Computed values

Formula & System & Functional & Remark & Energy asymmetry between the polar states, E(P_up) − E(P_down) [J/m^2] \\
\hline
shorted metal-ferroelectric-metal structure of Pca2_1 Hf0.5Zr0.5O2(001) with W(110) as top and bottom electrodes & 8 cation planes thick, ordered alloy, bcc W strained to fit the film, single domain, polarization counted from cubic fluorite, with Ga in place of all the outermost cations and 1/2 O removed for each outermost cation at its top interface & PBEsol with a finer k-mesh on r²SCAN+rVV10 geometries & not checked against measurements; an interface reacted & -1.21 \\
a shorted capacitor of polar (Pca21) Hf0.5Zr0.5O2 (001) on Ti-ended TiN(111) and under Nb-ended NbN(111) & 8 cation planes thick, ordered alloy, rock-salt TiN and rock-salt NbN strained to fit the film, abrupt single-domain model, polarization counted from cubic fluorite & RPBE on r²SCAN+rVV10 geometries & not checked against measurements; an electrode reconstructed & -0.37 \\